Calculated properties

* SrIrSiO6 [P312]: r²SCAN shifted to the HSE06 gap RI at 589 nm (polarization ⊥ c) 3.26, RI at 589 nm (along c) 2.24
* Na3CoSc3O8 [R-3m]: r²SCAN+U mean local plus induced spin moment per Co atom 1 μB